Crystal, Symmetry, Functional, Remark, Calculated band gap [eV]
Cr2(PO4)I, P2_1/c, HSE06 hybrid DFT, -, 3.1
SrNi5Sn3, Cmcm, HSE06 hybrid DFT, -, 0.0
ZrVNi, Amm2, r2SCAN meta-GGA, -, 0.0
Li2SrNpF8, C2, HSE06 hybrid DFT, -, 4.1
C5H6ClN3O3, P2_1/c, HSE06 hybrid DFT, -, 3.7
RbOsCl6, R-3m, HSE06 hybrid DFT, -, 2.2
sodium metaphosphate-I, -, r2SCAN meta-GGA, -, 6.0
Rb2ThRe2N6, C2/m, r2SCAN meta-GGA, -, 1.4
HfSnTe4, Cmc2_1, HSE06 hybrid DFT, -, 0.6
Rb2Hg2PdBr8, C2/m, HSE06 hybrid DFT, -, 2.8
Mg5ZnSn4, P4/mmm, r2SCAN meta-GGA, -, 0.0
RbAg2Cl3, Immm, HSE06 hybrid DFT, -, 2.8
Dy6SbO12, R-3, HSE06 hybrid DFT, 4f levels left out, 0.0
Sr3Th2UN6, C2/m, HSE06 hybrid DFT, -, 0.0
Cu2CrSiS4, I-42m, HSE06 hybrid DFT, -, 1.5
Cu2AuAsS4, I-42m, HSE06 hybrid DFT, -, 0.7